Simulation summary

r²SCAN+rVV10 gives the band of the Al-O stretch of O bonded to Al and Hf (mixed with the symmetric N-C stretch of CH3 bonded to N; Hf-O stretch of O bonded to Al and Hf; one mode per cell) at the reacting site after the step Al-O-H* + Hf(NMe2)4 → Al-O-Hf(NMe2)3* + HNMe2 (earlier: AlMe3 monomer binds at O-H and loses Me as CH4, then H2O replaces the grafted group's Me with OH, releasing CH4 (twice)) on alpha-cristobalite SiO₂ (101) surface carrying 4.9 × 10¹⁴ single silanols/cm² (1.6 nm² supercell) (remark: the product may have lower forms) a bond length averaged over the stretching bonds of 1.708 angstrom, an axial component of the bond's Cartesian interatomic force constant of 19.9 eV/Å² and a share of the assigned vibration in the band of 40 %.
PBEsol predicts that the band of the Si-H stretch of SiH3 bonded to Si (one mode per cell) at the reacting site after the step Si2H6(g) → Si2H5* + H* (at two neighbouring top atoms (bare Si and bare Si)) on otherwise H-passivated (111) surface of Si (1.2 nm² supercell) (remark: the product may have lower forms) has a bond length averaged over the stretching bonds of 1.499 angstrom.